First-principles data

Calculations on monoclinic ordered W0.5Mo0.5S2 in #11 with PBE (remark: doubtful: the average over energy may be far from the value at the Fermi level itself, and can even change the other way) yield a density of states within about 0.4 eV of the Fermi energy of 0.308 states/eV per atom.